According to HSE06, monoclinic Gd2Mn2O7 (#12) (uniaxially strained by -3.6% along [100], zero transverse strain) has a net spin moment of 1.8 μB/atom.